| Crystal | Space group | System | Theory | Remark | Result |
|---|---|---|---|---|---|
| tetragonal HfZr4C4 (hafnium zirconium carbide) | I4/m, tetragonal | - | PBEsol | - | lowest zone-center optical phonon frequency (negative if imaginary) 133.1 cm⁻¹ |
| orthorhombic Fe3Al2B2 (iron aluminum boride) | Cmmm, orthorhombic | - | r2SCAN | - | net magnetic moment μ 0.34 μB/atom |
| Cs2CO3 | P21/c | neutral O vacancy (site 2 of 3), 24-atom cell | DD-r²SCANH | - | theoretical largest spacing between adjacent energy levels near the Fermi level 4.814 eV; theoretical occupied-unoccupied gap 4.814 eV |
| ZrCoGe | P4/nmm | (100) surface, 13.3 Å film | r2SCAN | - | electron work function 3.83 eV |
| monoclinic intermetallic TiPtCoCu | P21/m, monoclinic | - | BLYP | doubtful: the average over energy may be far from the value at the Fermi level itself, and can even change the other way | density of states within about 0.4 eV of the Fermi energy 0.762 states/eV per atom |
| cubic CaAg4Sb (calcium silver antimonide) | F-43m, cubic | - | OFR2 | - | atomic volume 20.4 A^3/atom |
| NbRh | P2/m | Hf substituting for Nb (site 1 of 2), 1 in 12 | PBEsol | - | density of states within about 0.4 eV of the Fermi energy 0.874 states/eV per atom |
| orthorhombic LiCN(110) surface | Pnma, orthorhombic | 10.1 Å film | HSE06 | - | average distance from each atom to its closest neighbor 1.448 Å; film thickness t from the outermost nuclear positions 9.316 Å; smallest interatomic separation 1.160 Å |
| tetragonal YRu2GeP | I4mm, tetragonal | neutral missing Ge atom (v_Ge), 25-atom cell, from the pure elements | PET-OMat-S (machine-learned potential) | - | E_form 3.30 eV |
| rhombohedral InGa3N2As2(11-20) surface | R3m, rhombohedral | 5.4 Å film | PBEsol | - | electron affinity χ 4.56 eV |
| orthorhombic intermetallic Mg8Pd2Sn3 | Cmmm, orthorhombic | neutral missing Mg atom (v_Mg) (7-fold site), 26-atom cell | LDA | - | density of states within about 0.4 eV of the Fermi energy 0.329 states/eV per atom |
| monoclinic YScTaNbO8 | P2, monoclinic | - | r2SCAN | - | atomic volume 12.2 A^3/atom |
| orthorhombic CsYbI3 (cesium ytterbium iodide) | Pnma, orthorhombic | (100)-oriented surface, 8.6 Å film | LDA | 4f levels left out | electron affinity χ 2.88 eV |
| Hf4AuZnC2 | P-6m2 | neutral Zn vacancy, 32-atom cell, from the pure elements | PBEsol | - | E_form 1.78 eV |
| orthorhombic-II HfO2(010) surface | - | 4.9 Å film | r2SCAN | - | specific surface energy 1.08 J/m² |
| YSc2Hf3N6 | C2/m | (010) surface, 14.4 Å film | BEEF-vdW | doubtful: it includes the strain energy of another functional's geometry | specific surface energy 2.92 J/m² |
| BaGeAs | - | (11-20) film, about 9 Å thick | HSE06 | - | theoretical band gap 0.00 eV |
| rhombohedral FrPbF3 (francium lead fluoride) | R3c, rhombohedral | - | r2SCAN | - | unit cell dimension a 6.894 Å; c lattice constant 16.52 Å |
| 211 MAX phase V2AlC | - | - | r2SCAN | - | density of states within about 0.4 eV of the Fermi energy 0.537 states/eV per atom |
| Sc3CoIn | P63/mmc | Fe substituting for Co, 1 in 6 | SCAN+rVV10 | doubtful: it includes the strain energy of another functional's geometry | energy of substitution 0.81 eV |
| monoclinic Cd2HgZnS4 (cadmium mercury zinc sulfide) | Pm, monoclinic | - | HSE06 | - | theoretical largest spacing between adjacent energy levels near the Fermi level 1.790 eV; theoretical occupied-unoccupied gap 1.790 eV |
| TaNb3Mo4 | P2/m | - | PET-OMat-S (machine-learned potential) | - | atomic volume 16.9 A^3/atom |
| LaWB4 | Cmmm | - | HSE06 | - | theoretical band gap 0.00 eV |
| monoclinic VP2O7 | P21, monoclinic | substitutional Nb on the vanadium site (Nb_V), 1 in 4 | r²SCAN+rVV10 | - | theoretical largest spacing between adjacent energy levels near the Fermi level 1.552 eV; theoretical occupied-unoccupied gap 0.000 eV |
| tetragonal intermetallic Ta5W(110) surface | P4/mmm, tetragonal | 4.6 Å film | r²SCAN+SOC | doubtful | density of states within about 0.2 eV of the Fermi energy 1.264 states/eV per atom |
| hexagonal Rb3OI | P63/mmc, hexagonal | - | PBEsol | - | formation energy per atom -1.30 eV atom⁻¹ |
| IrIn2O6 | Pnnm | (001) surface, 13.1 Å film | PBEsol | - | electron work function 4.90 eV |
| Rb3KAg2Sb2 | Pm | Ba substituting for K, 1 in 4 | HSE06 | doubtful | energy of substitution 0.13 eV |
| Al2Te5 | I4/m | - | PET-OMat-S (machine-learned potential) | - | Hill shear modulus 16.26 GPa; E_VRH 34.91 GPa; C11 30.96 GPa; C12 -7.36 GPa; C13 9.71 GPa; C33 54.05 GPa |
| hexagonal intermetallic Pt5Al | P-62m, hexagonal | - | PET-OMat-S (machine-learned potential) | without LO-TO splitting | top zone-centre optical mode 193 cm⁻¹ |
| Sc3VO6 | R-3 | - | HSE06 | - | theoretical occupied-unoccupied gap 2.929 eV; maximum site-projected spin moment 1.836 μB |
| LiNbO3-type ZnSnO3 | R3c | Au substituting for Sn, 1 in 8 | PBEsol | - | M_tot per cell 1 μB; maximum site-projected spin moment 0.398 μB |